Computed values

Within r²SCAN+rVV10//rev-vdW-DF2, WCl₄ [#12] (remark: not checked against measurements; has imaginary modes) is found to have a harmonic free energy of formation at 200 °C (from solid W and Cl2 gas at 1 bar) of -0.780 eV/atom, a harmonic free energy of formation at 300 °C (from solid W and Cl2 gas at 1 bar) of -0.716 eV/atom and a harmonic free energy of formation at 400 °C (from solid W and Cl2 gas at 1 bar) of -0.652 eV/atom.
Within RPBE//rev-vdW-DF2, HfBr₃ [#193] (remark: not checked against measurements; has imaginary modes; open d shells are described poorly without a U) is found to have a harmonic free energy of formation at 200 °C (from solid Hf and Br2 gas at 1 bar) of -0.983 eV/atom, a harmonic free energy of formation at 300 °C (from solid Hf and Br2 gas at 1 bar) of -0.925 eV/atom and a harmonic free energy of formation at 400 °C (from solid Hf and Br2 gas at 1 bar) of -0.868 eV/atom.
Within RPBE//rev-vdW-DF2, C54 TiSi₂ (remark: not checked against measurements) is found to have a harmonic free energy of formation at 200 °C of -0.514 eV/atom, a harmonic free energy of formation at 300 °C of -0.512 eV/atom and a harmonic free energy of formation at 400 °C of -0.510 eV/atom.
Within RPBE//rev-vdW-DF2, anti-bixbyite Zn₃N₂ (remark: not checked against measurements) is found to have a harmonic free energy of formation at 200 °C (from solid Zn and N2 gas at 1 bar) of 0.419 eV/atom, a harmonic free energy of formation at 300 °C (from solid Zn and N2 gas at 1 bar) of 0.457 eV/atom and a harmonic free energy of formation at 400 °C (from solid Zn and N2 gas at 1 bar) of 0.494 eV/atom.
W₂B [#140] was studied in optB88-vdW//rev-vdW-DF2 (remark: not checked against measurements), where its harmonic free energy of formation at 200 °C equals -0.241 eV/atom, its harmonic free energy of formation at 300 °C equals -0.244 eV/atom and its harmonic free energy of formation at 400 °C equals -0.247 eV/atom.
ZnP₄ [#92] was studied in RPBE//rev-vdW-DF2 (remark: not checked against measurements), where its harmonic free energy of formation at 200 °C (from solid Zn and black phosphorus) equals -0.127 eV/atom, its harmonic free energy of formation at 300 °C (from solid Zn and black phosphorus) equals -0.127 eV/atom and its harmonic free energy of formation at 400 °C (from solid Zn and black phosphorus) equals -0.128 eV/atom.
Zr3O [R-3c] was studied in RPBE//rev-vdW-DF2 (remark: not checked against measurements), where its harmonic free energy of formation at 200 °C (from solid Zr and O2 gas at 1 bar) equals -1.151 eV/atom, its harmonic free energy of formation at 300 °C (from solid Zr and O2 gas at 1 bar) equals -1.123 eV/atom and its harmonic free energy of formation at 400 °C (from solid Zr and O2 gas at 1 bar) equals -1.095 eV/atom.
TiZn₁₆ [#63] was studied in r²SCAN+rVV10//rev-vdW-DF2 (remark: not checked against measurements), where its harmonic free energy of formation at 200 °C equals -0.062 eV/atom, its harmonic free energy of formation at 300 °C equals -0.060 eV/atom and its harmonic free energy of formation at 400 °C equals -0.059 eV/atom.
Within optB88-vdW//rev-vdW-DF2, Pd₃B [#62] (remark: not checked against measurements; counts from a falsely ferromagnetic state of an element) is found to have a harmonic free energy of formation at 200 °C of -0.251 eV/atom, a harmonic free energy of formation at 300 °C of -0.254 eV/atom and a harmonic free energy of formation at 400 °C of -0.257 eV/atom.
Within rev-vdW-DF2, Zr₃Si [#86] (remark: not checked against measurements) is found to have a harmonic free energy of formation at 200 °C of -0.560 eV/atom, a harmonic free energy of formation at 300 °C of -0.558 eV/atom and a harmonic free energy of formation at 400 °C of -0.556 eV/atom.
Within RPBE//rev-vdW-DF2, Nb₃P [#86] (remark: not checked against measurements) is found to have a harmonic free energy of formation at 200 °C (from solid Nb and black phosphorus) of -0.635 eV/atom, a harmonic free energy of formation at 300 °C (from solid Nb and black phosphorus) of -0.629 eV/atom and a harmonic free energy of formation at 400 °C (from solid Nb and black phosphorus) of -0.624 eV/atom.
Within rev-vdW-DF2, NiSi₂ [#225] (remark: not checked against measurements) is found to have a harmonic free energy of formation at 200 °C of -0.329 eV/atom, a harmonic free energy of formation at 300 °C of -0.330 eV/atom and a harmonic free energy of formation at 400 °C of -0.331 eV/atom.